Crystal & Symmetry & Case & Theory & Remark & Result \\
\hline
Sn$_2$Si$_3$Ge$_5$ & I$\bar{4}$m2 & +3% biaxial strain in (100), no Poisson relaxation & MACE-MPA-0 (machine-learned potential) & - & E$_{strain}$ 17.86 meV per atom; mean biaxial stress (tension positive) 3.578 GPa \\
Hf$_2$PtS$_5$Se & - & freestanding sheet, in-plane uniaxial ε = +2%, ⊥ shortest lattice translation & HSE06@PBE & doubtful & conduction band minimum below the vacuum level 4.63 eV \\
InGa2SbAs2 & P3m1 & - & DFT (PBE) & - & formation enthalpy -0.22 eV atom⁻¹ \\
L12 VPd$_3$ & - & - & DFT (PBEsol) & - & net spin moment 0.30 μB/atom \\
Cs$_3$BiSbCl$_9$ & P3m1 & - & HSE06@PBE & - & theoretical smallest valence-to-conduction band gap at the same k-point 3.640 eV \\
HfZrTi$_2$O$_8$ & C2/m & -2.25% uniaxial strain parallel to [001] & CHGNet 0.3.0 (machine-learned potential) & - & volume 11.8 Å³ per atom \\
Sr$_2$HfTiO$_6$ & I4/m & - & DFT (PBEsol) & - & length of lattice vector a 5.600 angstrom; lattice constant c 8.042 angstrom; density 6.552 g/cm³; ⟨d$_{NN}$⟩ 2.098 angstrom; shortest Ti–X distance (X in the first shell) 1.959 angstrom; largest Ti–ligand distance in the first coordination shell 1.964 angstrom \\
SnHfS2Se2 & - & sheet & RPBE & doubtful & WF 5.95 eV \\
Na6PbWO8 & P2 & - & AM05 & doubtful & hole conductivity effective mass (directional harmonic mean) 2.440 m₀ \\
CuAu-ordered Ga$_2$SbAs & - & biaxially strained by -0.8% in the (100) plane & DFT (PBEsol) & - & lowest zone-center optical phonon frequency (negative if imaginary) 56.89 1/cm \\
Sr$_3$AsCl$_3$ & Pm$\bar{3}$m & - & DFT (PBEsol) & - & volume 31.1 Å³ per atom \\
YAl$_3$N$_4$ & C2/m & using the YSc$_3$N$_4$ cell parameters & DFT (PBEsol) & - & hole conductivity effective mass (directional harmonic mean) 0.310 m₀ \\